r²SCAN run on Pd2SrGe (R-3m, No. 166) finished: shear modulus G = 26 GPa, modulus of elasticity = 69 GPa
HSE run on VNbTe2Cl6O2F8 (Pm, No. 6) finished: theoretical energy band gap = 4.24 eV